Hf2Ni2Pt in P4/mbm by r²SCAN -> volume-normalized absorption cross section of a small nanosphere in water (400–700 nm) 15 μm²/μm³, volume-normalized absorption cross section of a small nanosphere in water (700–1350 nm) 5.5 μm²/μm³
tetragonal YPdGa2Al intermetallic in I-4m2 by r²SCAN -> volume-normalized absorption cross section of a small nanosphere in water (400–700 nm) 17 μm²/μm³, volume-normalized absorption cross section of a small nanosphere in water (700–1350 nm) 6.3 μm²/μm³